First-principles data

An O atom (bonded to C and Hf, and to Ru of the surface; one of 2 alike) of intact adsorbed Hf(OMe)4 on Ru(0001), with a quarter layer of O in hcp hollows (2×2) (coverage 0.99 per nm²) was studied in PBEsol ΔSCF on r2SCAN+rVV10 geometries (remark: its lab check passed, but had no case like this), where its O 1s binding energy (referenced to the Fermi level, calibrated to one measured line) equals 531.04 eV.
Within RPBE ΔSCF on r2SCAN+rVV10 geometries, an O atom (in O3Ru; bonded to Ru, and to Al and Ru of the surface) of reacted RuO4 (split into O2Ru (on Al and Ru) and 2 × O (on Al and Ru)) on pristine RuAl(110) (adsorbed at a surface density of 1.00 × 10¹⁴ per cm²) (remark: its lab check passed, but had no case like this; other products may be lower) is found to have an O 1s binding energy (referenced to the Fermi level, calibrated to one measured line) of 530.04 eV.
A surface O atom (bonded to H and Si, and to In of the adsorbate; level with the adsorbate-free surface's top heavy atom) beside the adsorbed product of the step O-InMe2* + H2O → O-InMe(OH)* + CH4 (earlier: InMe3 binds at O-H and loses Me as CH4) on α-cristobalite SiO₂(101) with 4.9 Q³ silanols/nm² (adsorbed at a surface density of 0.61 × 10¹⁴ per cm²) was studied in PBEsol ΔSCF on r2SCAN+rVV10 geometries (remark: its lab check passed, but had no case like this; the product may have lower forms), where its E_B(O 1s) (adsorbate-free surface E_vac = 0, calibrated to one experimental line) equals 539.37 eV and its O 1s binding energy shift relative to the substrate peak equals 1.43 eV.
Within HSE06 ΔSCF on r2SCAN+rVV10 geometries, an O atom (bonded to Mo) of intact adsorbed MoO2Cl2 on bare amorphous InGaZnO4 (coverage 0.86 per nm²) (remark: its lab check passed, but had no case like this; one small patch, and a learned potential made the glass; partly dissociated, with a bond stretched by over 18%; at best metastable, as a reacted form is lower; less sure, as electrons probably drifted into a level that the hole pulls down) is found to have an E_B(O 1s) (adsorbate-free surface E_vac = 0, calibrated to one experimental line) of 537.45 eV and an O 1s binding energy shift relative to the substrate peak of 1.41 eV.
A surface O atom (bonded to 3 Ti; 3.5 Å below the surface's top heavy atom) of hydroxylated anatase TiO2(001), with 4.7 terminal OH per nm² was studied in HSE06 ΔSCF on r2SCAN+rVV10 geometries (remark: the real surface's full reconstruction is left out), where its O 1s ionization potential (IP, relative to vacuum, aligned to one experimental line) equals 535.73 eV.
A surface O atom (bonded to H and Hf, and to Hf of the adsorbate; accepting an H bond from O; 1.7 Å below the adsorbate-free surface's top heavy atom) beside the adsorbed product of the step O-H* + Hf(NMe2)4 → O-Hf(NMe2)3* + HNMe2 on a-HfO₂ (6.7 OH/nm²) (adsorbed at a surface density of 0.84 × 10¹⁴ per cm²) was studied in PBEsol ΔSCF on r2SCAN+rVV10 geometries (remark: its lab check passed, but had no case like this; one small patch, and a learned potential made the glass; the product may have lower forms), where its E_B(O 1s) (adsorbate-free surface E_vac = 0, calibrated to one experimental line) equals 536.26 eV and its O 1s binding energy shift relative to the substrate peak equals 1.75 eV.
An O atom (in O3Ru; bonded to Ru, and to Si of the surface) of reacted RuO4 (split into O3Ru (on Ge and Si) and O (on Si)) on Si0.5Ge0.5(100)-(2×1), with one H on each dimer atom (coverage 0.82 per nm²) was studied in r2SCAN ΔSCF on r2SCAN+rVV10 geometries (remark: its lab check passed, but had no case like this; one random arrangement of the alloy; other products may be lower), where its E_B(O 1s) (adsorbate-free surface E_vac = 0, calibrated to one experimental line) equals 535.18 eV.
An O atom (in CO; bonded to C) of reacted W(CO)6 (split into C5O5W (on Co) and CO (on Co)) on bare Co(0001) (coverage 1.19 per nm²) was studied in r2SCAN ΔSCF on r2SCAN+rVV10 geometries (remark: its lab check passed, but had no case like this; other products may be lower), where its O 1s binding energy (referenced to the Fermi level, calibrated to one measured line) equals 531.92 eV.